Calculated properties

When GdTlS₂ (R3̄m, #166) is calculated with LDA, the magnetization M is 1.8 μB/atom.

We ran AM05 on AgCu₇ (P4/mmm, #123) and found that its cell volume per atom is 12 Å^3/atom.

We ran rVV10 on Nb₃MoS₈ (R3m, #160) ((0001) biaxial strain, ε = +1.5%) (remark: without LO-TO splitting) and found that its maximum zone-center phonon frequency (no LO-TO splitting) is 371 cm^-1.

When InGaSSe (Pmn21) is calculated with r2SCAN (remark: doubtful: it relaxed to a cell whose proportions differ from the given one's by over 8%), the formation energy per atom is -0.7 eV per atom.

When Cd₂Mg₃S₂Te₃ (R3m, #160) ((0001) biaxial strain, ε = -1%) is calculated with PET-MAD-S 1.6 (machine-learned potential) (remark: without LO-TO splitting), the maximum zone-center phonon frequency (no LO-TO splitting) is 318 cm^-1.

When Ti₄IrAg (P4/mmm, #123) is calculated with HISS, the average DOS within approximately ±0.2 eV of the Fermi level is 0.280 states/eV per atom.

We ran optB88-vdW on Ba₂Pb₂SbSe₂Br (I4/mmm, #139) and found that its formation energy per atom is -1.2 eV per atom.

When Ba₂AgAu (P3m1, #156) is calculated with PBEsol, the elastic constant C44 is 4.24 GPa, the Voigt-Reuss-Hill Poisson ratio ν_VRH is 0.347, the longitudinal acoustic velocity (polycrystalline average) is 1.944 km s⁻¹, the polycrystalline transverse sound velocity is 0.942 km s⁻¹ and the Debye temperature from elastic wave velocities is 91.32 K.